Computed values

ThGeTe [I4/mmm, tetragonal] by PBE -> calculated band gap 0.0 eV
Mg(CN)2 [P-3m1, trigonal] by HSE06 -> calculated band gap 5.5 eV
K3YCl6 [Fm-3m, cubic] by HSE06 -> calculated band gap 6.0 eV
Ti2SbTe2 [P-3m1, trigonal] by r²SCAN+rVV10 -> calculated band gap 0.0 eV
Dion–Jacobson layered perovskite RbSr2Ta3O10 by r2SCAN -> calculated band gap 2.6 eV
covellite CuS by r²SCAN+rVV10 -> calculated band gap 0.0 eV
AuGaCl4 [P-1, triclinic] by rev-vdW-DF2 -> calculated band gap 2.5 eV
ordered AsSe3S3 [R32, rhombohedral] by HSE06 -> calculated band gap 2.1 eV
Lu2AgAuTe4 [P21, monoclinic] by HSE06 -> calculated band gap 1.6 eV
Cs2CrCl6 [I4/mmm, tetragonal] by r²SCAN+U+rVV10 -> calculated band gap 0.2 eV
Zn2P2Se6 [P-1, triclinic] by HSE06 -> calculated band gap 2.7 eV
Mn6As2Se3 [R3m, rhombohedral] by r²SCAN+rVV10 -> calculated band gap 0.7 eV
CsCuTe4 [P212121, orthorhombic] by HSE06 -> calculated band gap 1.6 eV
Mg5Zr [P-62m] by r2SCAN -> calculated band gap 0.0 eV
Nb2O2F3 [C2/c, monoclinic] by PBE -> calculated band gap 0.0 eV
TlCuPdPtO4 [C2/m] by HSE06+D3 -> calculated band gap 1.8 eV